compound & case & theory & remark & result \\
\hline
few-layer WS2 (5 layers, AbA CaC AcA CbC BcB stacking order) & stacking sequence read from the bottom up, capital letters denote anions & r2SCAN+rVV10 & not checked against measurements & conduction band minimum relative to the vacuum above (at 0.53 of the way from Γ to K) -4.120 eV; share of the conduction band minimum on layer 1 from the bottom 8 %; share of the conduction band minimum on layer 2 from the bottom 32 %; share of the conduction band minimum on layer 3 from the bottom 38 %; share of the conduction band minimum on layer 4 from the bottom 17 %; share of the conduction band minimum on layer 5 from the bottom 6 % \\
5-layer stack of BN in Ab Bc Ca Ac Cb stacking & stacking sequence read from the bottom up, capital letters denote anions & HSE06 on r2SCAN+rVV10 geometries & not checked against measurements & conduction band minimum relative to the vacuum above (at M) -0.917 eV; share of the conduction band minimum on layer 1 from the bottom 3 %; share of the conduction band minimum on layer 2 from the bottom 16 %; share of the conduction band minimum on layer 3 from the bottom 35 %; share of the conduction band minimum on layer 4 from the bottom 34 %; share of the conduction band minimum on layer 5 from the bottom 11 % \\
a 5-layer stack of MoS2 in AbA BaB AcA CbC BcB stacking & sites lettered from the bottom, anions in capitals & r2SCAN+rVV10 & not checked against measurements & conduction band minimum relative to the vacuum above (at K) -4.500 eV; share of the conduction band minimum on layer 1 from the bottom 0.00 %; share of the conduction band minimum on layer 2 from the bottom 100 %; share of the conduction band minimum on layer 3 from the bottom 0.00 %; share of the conduction band minimum on layer 4 from the bottom 0.00 %; share of the conduction band minimum on layer 5 from the bottom 0.00 % \\
5-layer stack of WSe2 in AbA BaB CbC BaB AbA stacking & stacking sequence read from the bottom up, capital letters denote anions & r2SCAN+rVV10 & not checked against measurements & conduction band minimum relative to the vacuum above (at 0.53 of the way from Γ to K) -3.842 eV; share of the conduction band minimum on layer 1 from the bottom 9 %; share of the conduction band minimum on layer 2 from the bottom 23 %; share of the conduction band minimum on layer 3 from the bottom 36 %; share of the conduction band minimum on layer 4 from the bottom 23 %; share of the conduction band minimum on layer 5 from the bottom 9 % \\